Computed values

r2SCAN+rVV10 gives SiF4 on Si(111) terminated by one H atom per surface Si atom (coverage 0.87 × 10¹⁴ cm⁻², molecular state) a surface distortion energy of 0.00 eV, an adsorbate preparation energy of 0.00 eV, an interaction energy of the deformed adsorbate and surface of -0.17 eV, a nonlocal dispersion component of E_ads of -0.13 eV, a ΔE_ZPE on adsorption of 0.01 eV and a highest harmonic wavenumber of the adsorbate of 1023 cm-1.
r2SCAN+rVV10 gives Hf(OEt)4 adsorbed on β-Si3N4(0001) with 6.0 NH2 and 6.0 NH per nm² (coverage 0.67 × 10¹⁴ cm⁻², molecular state) a surface distortion energy of 0.36 eV, an adsorbate preparation energy of 0.59 eV, an interaction energy of the deformed adsorbate and surface of -2.37 eV and a nonlocal dispersion component of E_ads of -0.65 eV.
r2SCAN+rVV10 gives Si(OEt)4 adsorbed on dried amorphous SiO2, with strained, exposed Si and 1.4 free OH per nm² (coverage 0.69 per nm², intact) (remark: one small patch, and a learned potential made the glass; the surface is metastable, as it has a lower form; at best metastable, as a reacted form is lower in r2SCAN+rVV10) a surface distortion energy of 1.04 eV, an adsorbate preparation energy of 0.34 eV, an interaction energy of the deformed adsorbate and surface of -3.30 eV and a nonlocal dispersion component of E_ads of -0.64 eV.
r2SCAN+rVV10 gives SiHMe3 adsorbed on bare Si0.5Ge0.5(100), with buckled dimers (p(2×2)) (coverage 0.82 × 10¹⁴ cm⁻², molecular state) (remark: one random arrangement of the alloy) a surface distortion energy of 0.11 eV, an adsorbate preparation energy of 0.17 eV, an interaction energy of the deformed adsorbate and surface of -1.16 eV and a nonlocal dispersion component of E_ads of -0.30 eV.
r2SCAN+rVV10 predicts that Zr(NMe2)4 adsorbed on bare Ta(110) (coverage 0.81 × 10¹⁴ cm⁻², molecular state) has a surface distortion energy of 0.76 eV, an adsorbate preparation energy of 1.62 eV, an interaction energy of the deformed adsorbate and surface of -6.05 eV and a nonlocal dispersion component of E_ads of -1.25 eV.
r2SCAN+rVV10 gives NMe3 adsorbed on diamond(100)-(2×1), with one H on each dimer atom (coverage 0.99 per nm², intact) a surface distortion energy of 0.00 eV, an adsorbate preparation energy of 0.00 eV, an interaction energy of the deformed adsorbate and surface of -0.37 eV and a nonlocal dispersion component of E_ads of -0.27 eV.
r2SCAN+rVV10 predicts that H adatom on amorphous Ta2O5 with 4.7 OH/nm² (0.79 adsorbates per nm²) (remark: one small patch, and a learned potential made the glass; the surface is metastable, as it has a lower form) has a surface distortion energy of 0.73 eV, an interaction energy of the deformed adsorbate and surface of -2.37 eV, a nonlocal dispersion component of E_ads of -0.05 eV, a ΔE_ZPE on adsorption of 0.30 eV and a highest harmonic wavenumber of the adsorbate of 3620 cm-1.
r2SCAN+rVV10 predicts that H2O on fluorinated m-ZrO2(-111), surface F density 18.0 × 10¹⁴ cm⁻² (coverage 0.75 × 10¹⁴ cm⁻², molecular state) (remark: the surface is metastable, as it has a lower form; a bond of the surface opens) has a surface distortion energy of 0.46 eV, an adsorbate preparation energy of 0.03 eV, an interaction energy of the deformed adsorbate and surface of -1.60 eV, a nonlocal dispersion component of E_ads of -0.14 eV, a ΔE_ZPE on adsorption of 0.12 eV and a highest harmonic wavenumber of the adsorbate of 3792 cm-1.
r2SCAN+rVV10 gives Hf(OtBu)4 adsorbed on TiN(111), with a full layer of NH in the places of the next N (coverage 0.68 × 10¹⁴ cm⁻², molecular state) (remark: an idealized termination) a surface distortion energy of 0.04 eV, an adsorbate preparation energy of 0.06 eV, an interaction energy of the deformed adsorbate and surface of -1.13 eV and a nonlocal dispersion component of E_ads of -0.93 eV.
r2SCAN+rVV10 predicts that N2 on an otherwise clean W(110) surface (coverage 0.88 × 10¹⁴ cm⁻², molecular state) has a surface distortion energy of 0.16 eV, an adsorbate preparation energy of 2.59 eV, an interaction energy of the deformed adsorbate and surface of -4.73 eV, a nonlocal dispersion component of E_ads of -0.24 eV, a ΔE_ZPE on adsorption of 0.02 eV and a highest harmonic wavenumber of the adsorbate of 1092 cm-1.
r2SCAN+rVV10 gives AlMe3 adsorbed on hydroxylated β-Ga2O3(010), with 5.8 terminal OH and 5.8 bridging OH per nm² (coverage 0.73 per nm², intact) (remark: at best metastable, as a reacted form is lower in r2SCAN+rVV10) a surface distortion energy of 0.32 eV, an adsorbate preparation energy of 0.37 eV, an interaction energy of the deformed adsorbate and surface of -2.26 eV and a nonlocal dispersion component of E_ads of -0.38 eV.
r2SCAN+rVV10 predicts that Si2Cl6 on clean NiAl(110) (coverage 1.08 × 10¹⁴ cm⁻², molecular state) (remark: at best metastable, as a reacted form is lower in r2SCAN+rVV10) has a surface distortion energy of 0.00 eV, an adsorbate preparation energy of 0.07 eV, an interaction energy of the deformed adsorbate and surface of -0.54 eV and a nonlocal dispersion component of E_ads of -0.43 eV.